First-principles data

With rev-vdW-DF2, we obtain for O at a subsurface interstitial site of Si-terminated PtSi(011) (lattice parameters b < a < c, adsorbed O at 5.1 atoms/nm² (4 per cell), the weakest-bound one placed in its lowest-energy site up to 2.37 Å deep, others left on the surface) (remark: the layer reconstructs the surface, and other reconstructions may be lower; a whole plane shifted sideways, so it may depend on the slab's size; metastable, as a structure with a displaced host atom lies over 1 eV lower) a lowest of the three vibrational frequencies of O (host atoms fixed) of 260 cm-1, a frequency ν of the second stiffest of the three localized O modes with the host held fixed of 534 cm-1 and an O vib. freq. (fixed host, max. of 3 modes) of 676 cm-1.

With rev-vdW-DF2, we obtain for atomic O on the Si/Ti-terminated C54-TiSi2(131) surface (axes a < b < c, the most weakly bound atom of an adsorbed layer of 9.5 O atoms/nm² (7 per cell), with the others left on the surface, most stable site) a lowest of the three vibrational frequencies of O (host atoms fixed) of 208 cm-1, a frequency ν of the second stiffest of the three localized O modes with the host held fixed of 513 cm-1 and an O vib. freq. (fixed host, max. of 3 modes) of 614 cm-1.